We ran rVV10 on indium niobium zirconium hydride (InNbZr2H6) [Amm2] (pressure: 1.5 GPa) and found that its cell length a is 5.866 Å, its cell length b is 3.209 Å, its unit-cell parameter c is 11.79 Å, its density is 5.929 g cm⁻³, its average distance from each atom to its closest neighbor is 1.975 Å and its mean distance between the indium site and the 6 closest atoms is 2.341 Å.
When rock-salt NdS (uniaxially strained by -2.4% along [001]) is calculated with SCAN, the calculated E_gap is 0.00 eV. Experimentally, unstrained NdS (NaCl type, Fm-3m) has a band gap of 0 eV (a metal, no gap).
We ran PET-MAD-S 1.6 (machine-learned potential) on Cu15Al4 [P4/mmm] (-1% biaxial strain in the (001) plane) and found that its average volume per atom is 12.3 Å^3/atom.
When PtNi3Si4 [R3] is calculated with SevenNet-0 (machine-learned potential), the E_f is -0.43 eV atom⁻¹.
We ran PBEsol on silver indium gallium selenide (Ag2InGaSe4) [I-4] and found that its cell length a is 5.988 Å, its unit-cell parameter c is 11.53 Å, its density is 5.755 g cm⁻³, its average distance from each atom to its closest neighbor is 2.501 Å, its distance from gallium to the closest atom in its first coordination shell is 2.438 Å and its longest center-to-vertex distance in the Ga coordination polyhedron is 2.438 Å.
We ran MACE-MPA-0 (machine-learned potential) on FeCo4 intermetallic [I4/mmm] (uniaxially strained by -1% along [100]) and found that its strain energy Es is 0.482 meV per atom and its uniaxial normal stress (compression negative) is -1.395 GPa.
We ran PBEsol on Co2Ni2Pd intermetallic [R-3m] (fixed Co2Ni2Cu cell) and found that its net magnetic moment μ is 0.98 μB per atom.
We ran PBE on ZrGe3O8 [P2/m] and found that its E_f is -1.92 eV atom⁻¹.